Simulation summary

compound & space group & system & observed & method & remark & result \\
\hline
LaInO3 & P21/m & - & - & MS1 & - & calculated minimum direct band gap 3.151 eV \\
LaTiPt2Ge2 & P-3m1 & - & - & SevenNet-l3i5 (machine-learned potential) & - & G_VRH 24.92 GPa; polycrystalline Young's modulus (Hill) 69.78 GPa; elastic constant C11 188.1 GPa; elastic constant C12 125.0 GPa; elastic constant C13 82.75 GPa; elastic constant C33 129.6 GPa \\
barium strontium lead telluride BaSrPb4Te6 & C2/m & [010] axis strained uniaxially by -3.6% & - & GGA-PBEsol & - & strain energy E_s 5.747 meV/atom; σ (uniaxial, tension positive) -1.413 GPa \\
Mg2PAs3 & Cmc21 & - & - & HSE & - & cell volume per atom 24.3 Å³/atom \\
CoCu2SiS4 & Pc & - & - & r²SCAN & not the ground state & max. atomic spin moment m_s 2.317 μ_B \\
Hf2CoCuGe2 & P3m1 & - & - & MACE-MPA-0 (machine-learned potential) & - & compression modulus 147 GPa \\
wurtzite beryllium oxide & - & [1-100] axis strained uniaxially by -1% & unstrained BeO (bromellite, P63mc): highest zone-centre phonon 1097 cm⁻¹ (Raman) & SG4 & without LO-TO splitting & top zone-centre optical mode 875 cm⁻¹ \\
Co-Ni-Cu-Al compound CoNiCuAl3 & P3m1 & biaxially strained by -1.6% in the (11-20) plane & - & MS-PBEl & - & calculated band gap 0.00 eV \\